crystal, symmetry, system, functional, remark, volume [Å³/atom]
chromium monocarbide (CrC), "Fm-3m, cubic", -, HISS, -, 9.0
Au6NbS8Ta, "P-4m2, tetragonal", -, DFT-PBEsol, -, 25.1
CoHf4P, "I422, tetragonal", -, HISS, -, 17.6
AsGaInSb, "Pmm2, orthorhombic", "ε_[100] = -1.5%, uniaxial", DFT-r2SCAN, -, 28.5
AsBiPSbSc4, "P2/m, monoclinic", -, PET-OMat-S (machine-learned potential), -, 22.8
FeCo3Mn4, Im-3m, -, DFT-HSE06, doubtful, 13.8
BiAlO3, Amm2, -, DFT-r2SCAN, -, 11.2
IrOCl, P3m1, -, r2SCAN+D3(BJ), -, 14.4